DFT-r2SCAN run on wurtzite aluminum nitride (P63mc), Cr at the Al position, neutral defect with 3 unpaired electrons finished: Cr displacement from the ideal lattice site = 0.08 angstrom